CTa (space group Fm$\bar{3}$m), freestanding [100]-oriented nanowire, 1.01 nm in diameter,, 32 atoms/cell, cell formula Ta$_{16}$C$_{16}$ by r2SCAN => N$_{broken}$/N$_{bulk}$ for bonds no longer than 2.68 Å in the ideal cut 17 %, share of atoms with fewer nearest neighbours than in the bulk (ideal cut) 75 %
TiAl (space group P4/mmm), free-standing 1.71 nm diameter [110] nanowire, indices of the four-atom cell, 40 atoms per repeat, as Al20Ti20 by r2SCAN => N$_{broken}$/N$_{bulk}$ for bonds no longer than 3.37 Å in the ideal cut 15 %, share of atoms with fewer nearest neighbours than in the bulk (ideal cut) 48 %